Calculated properties

[harmonic transition-state theory on r²SCAN+rVV10//rev-vdW-DF2] the reaction O3* → O2* + O* on Ru(10-15) (remark: the same calculation in rev-vdW-DF2 missed its lab check on barriers; it probably has a faster way to split; no saddle, as the path falls straight to the products; further bonds break past the saddle): log10(k_f/s⁻¹) at 200 °C = 10.0, log10(k_f/s⁻¹) at 300 °C = 10.4, log10(k_f/s⁻¹) at 400 °C = 10.7, log₁₀(k_−1/s⁻¹), reverse step, per site with θ = 1 for each reacting adsorbate, T = 300 °C = -19.7, log10 of the reactive uptake coefficient per gas-surface collision at T = 300 °C = 0.0
[harmonic transition-state theory on RPBE//rev-vdW-DF2] RhCl(CO)2* → RhCl(CO)* + CO* on Rh(111) precovered with 23.8 B atoms/nm², 1.01 nm² surface supercell (remark: the surface itself rearranges; an adsorbed state may be short-lived; it may split as it lands; the layer has a lower arrangement that the search missed; the barrier may be too high, as the path starts above the reactants' lowest state; the layer rearranges into a lower form than its reference; may be too fast, as any rise to the separated fragments isn't counted): log10(k_f/s⁻¹) at 200 °C = 7.8, log10(k_f/s⁻¹) at 300 °C = 8.6, log10(k_f/s⁻¹) at 400 °C = 9.2
[harmonic transition-state theory on optB88-vdW//rev-vdW-DF2] elementary step HI(ads) + O(ads) → OH(ads) + I(ads) on Mo(110) (remark: the same calculation in rev-vdW-DF2 missed its lab check on barriers): lg(k_f/s⁻¹) at 200 °C, site-normalised, unit coverages = 11.6, lg(k_f/s⁻¹) at 300 °C, site-normalised, unit coverages = 11.8, lg(k_f/s⁻¹) at 400 °C, site-normalised, unit coverages = 11.9, log₁₀(k_−1/s⁻¹), reverse step, per site with θ = 1 for each reacting adsorbate, T = 300 °C = 1.6
[harmonic transition-state theory on optB88-vdW//rev-vdW-DF2] the reaction Ir(MeCp)(cod)* → Ir(MeCp)* + cod* on Ir(111), cod: 1,5-cyclooctadiene (remark: the same calculation in rev-vdW-DF2 missed its lab check on barriers; DFT didn't follow the whole path): log10(k_f/s⁻¹) at 200 °C = -3.7, log10(k_f/s⁻¹) at 300 °C = -0.7, log10(k_f/s⁻¹) at 400 °C = 1.5, log₁₀(k_−1/s⁻¹), reverse step, per site with θ = 1 for each reacting adsorbate, T = 300 °C = -18.6, log10 of the reactive uptake coefficient per gas-surface collision at T = 300 °C = -6.5